Simulation summary

* a-Si3N4 with 4.3 NH2 sites and 4.3 NH sites per nm² of surface, surface N atom (bonded to 3 Si, and to Hf of the adsorbate; 1.5 Å below the adsorbate-free surface's top heavy atom) beside intact adsorbed Hf(OMe)4, coverage 0.86 per nm²: r2SCAN+rVV10 (remark: one small patch, and a learned potential made the glass; the surface is metastable, as it has a lower form) shortest bond length N-Si 1.79 Å, longest bond length N-Si 1.85 Å, bond length N-Hf (to the adsorbate) 2.24 Å